Crystal  Space group  Theory  Heat of formation [eV atom⁻¹]
Al2AsSb  P3m1  PET-OMat-S+D3(BJ) (machine-learned potential)  -0.2
cubic CsGeI3  Pm-3m  PET-OMat-S (machine-learned potential)  -0.9